First-principles data

DFT-HSE06 gives a peroxide center from intrinsic hole trapping (q = +2) in InGaZnO4 quenched to the amorphous state at 3 K/ps (on atoms at most a few Å from an O site at the VB maximum, starting bond distances to Ga/Zn/Zn = 1.80/1.91/1.98 Å) (remark: a learned potential made the glass; not checked against measurements, and a related check on crystals missed; one site in one model) a (2+/0) defect level below the bottom of the conduction band of 1.87 eV and a (2+/0) defect level above the top of the valence band of 0.77 eV.